Rh on Ti's site in amorphous TiSi, mean over sites by r2SCAN (remark: not checked against measurements; a learned potential made the glass; some hops differ from the host atom's; some hops don't start from their lowest state; sites were chosen for an easy hop of the host's atom) -> solute–vacancy binding energy for an adjacent Ti vacancy (positive = attraction) -0.11 eV, Q − Q_self for the vacancy hop, with Ti as the self-diffusing atom (barrier difference less binding) -0.06 eV
Ru on Ti's site in amorphous Ti42Si8N50, mean over sites by RPBE on r2SCAN geometries (remark: not checked against measurements; a learned potential made the glass; some hops don't start from their lowest state; some hops differ from the host atom's; sites were chosen for an easy hop of the host's atom) -> solute–vacancy binding energy for an adjacent Ti vacancy (positive = attraction) 0.07 eV
Rh_Ti substitutional defect in amorphous TiB2, mean of the per-site values by PBEsol on r2SCAN geometries (remark: not checked against measurements; a learned potential made the glass; some hops differ from the host atom's; sites were chosen for an easy hop of the host's atom) -> solute–vacancy binding energy for an adjacent Ti vacancy (positive = attraction) 0.02 eV, Q − Q_self for the vacancy hop, with Ti as the self-diffusing atom (barrier difference less binding) -0.41 eV
Ge_Ti substitutional defect in amorphous Ti42C17N41, mean of the per-site values by PBEsol on r2SCAN geometries (remark: not checked against measurements; a learned potential made the glass; some hops differ from the host atom's; sites were chosen for an easy hop of the host's atom) -> solute–vacancy binding energy for an adjacent Ti vacancy (positive = attraction) 0.68 eV
Nb_Ti substitutional defect in amorphous TiN, mean of the per-site values by PBEsol on r2SCAN geometries (remark: not checked against measurements; a learned potential made the glass; only 2 sites gave a value; sites were chosen for an easy hop of the host's atom) -> solute–vacancy binding energy for an adjacent Ti vacancy (positive = attraction) 0.00 eV, Q − Q_self for the vacancy hop, with Ti as the self-diffusing atom (barrier difference less binding) 0.48 eV
Mo_Ti substitutional defect in amorphous Ti38B25N37, mean of the per-site values by r2SCAN (remark: not checked against measurements; a learned potential made the glass; sites were chosen for an easy hop of the host's atom) -> solute–vacancy binding energy for an adjacent Ti vacancy (positive = attraction) -0.21 eV
Ru_Ti substitutional defect in amorphous Ti38B25N37, mean of the per-site values by r2SCAN (remark: not checked against measurements; a learned potential made the glass; some hops differ from the host atom's; sites were chosen for an easy hop of the host's atom) -> solute–vacancy binding energy for an adjacent Ti vacancy (positive = attraction) -0.11 eV
Al_Ti substitutional defect in amorphous Ti35Al15N50, mean of the per-site values by r2SCAN (remark: not checked against measurements; a learned potential made the glass; sites were chosen for an easy hop of the host's atom) -> solute–vacancy binding energy for an adjacent Ti vacancy (positive = attraction) 0.09 eV
Al_Ti substitutional defect in amorphous Ti38B25N37, mean of the per-site values by RPBE on r2SCAN geometries (remark: not checked against measurements; a learned potential made the glass; sites were chosen for an easy hop of the host's atom) -> solute–vacancy binding energy for an adjacent Ti vacancy (positive = attraction) 0.17 eV, migration barrier into a neighboring Ti vacancy 0.76 eV, Q − Q_self for the vacancy hop, with Ti as the self-diffusing atom (barrier difference less binding) -0.76 eV
W_Ti substitutional defect in amorphous Ti42Si8N50, mean of the per-site values by r2SCAN (remark: not checked against measurements; a learned potential made the glass; sites were chosen for an easy hop of the host's atom) -> solute–vacancy binding energy for an adjacent Ti vacancy (positive = attraction) 0.02 eV, migration barrier into a neighboring Ti vacancy 1.66 eV
Li on Ti's site in amorphous TiN, mean over sites by r2SCAN (remark: not checked against measurements; a learned potential made the glass; sites were chosen for an easy hop of the host's atom) -> solute–vacancy binding energy for an adjacent Ti vacancy (positive = attraction) -0.09 eV
Ir on Ti's site in amorphous Ti42C17N41, mean over sites by r2SCAN (remark: not checked against measurements; a learned potential made the glass; some hops differ from the host atom's; sites were chosen for an easy hop of the host's atom) -> solute–vacancy binding energy for an adjacent Ti vacancy (positive = attraction) -0.18 eV, Q − Q_self for the vacancy hop, with Ti as the self-diffusing atom (barrier difference less binding) -0.10 eV
Cu on Ti's site in amorphous Ru50Ti50, mean over sites by RPBE on r2SCAN geometries (remark: not checked against measurements; a learned potential made the glass; only 1 site gave a value; sites were chosen for an easy hop of the host's atom) -> solute–vacancy binding energy for an adjacent Ti vacancy (positive = attraction) 0.06 eV, migration barrier into a neighboring Ti vacancy 0.82 eV
Sn_Ti substitutional defect in amorphous Ti42Si8N50, mean of the per-site values by PBEsol on r2SCAN geometries (remark: not checked against measurements; a learned potential made the glass; some hops differ from the host atom's; sites were chosen for an easy hop of the host's atom) -> solute–vacancy binding energy for an adjacent Ti vacancy (positive = attraction) 0.56 eV
Si_Ti substitutional defect in amorphous TiN, mean of the per-site values by r2SCAN (remark: not checked against measurements; a learned potential made the glass; sites were chosen for an easy hop of the host's atom) -> solute–vacancy binding energy for an adjacent Ti vacancy (positive = attraction) 0.40 eV, migration barrier into a neighboring Ti vacancy 0.98 eV, Q − Q_self for the vacancy hop, with Ti as the self-diffusing atom (barrier difference less binding) -0.76 eV
In on Ti's site in amorphous Ti42C17N41, mean over sites by PBEsol on r2SCAN geometries (remark: not checked against measurements; a learned potential made the glass; some hops differ from the host atom's; sites were chosen for an easy hop of the host's atom) -> solute–vacancy binding energy for an adjacent Ti vacancy (positive = attraction) 0.66 eV
Cu_Ti substitutional defect in amorphous TiN, mean of the per-site values by RPBE on r2SCAN geometries (remark: not checked against measurements; a learned potential made the glass; sites were chosen for an easy hop of the host's atom) -> solute–vacancy binding energy for an adjacent Ti vacancy (positive = attraction) -0.19 eV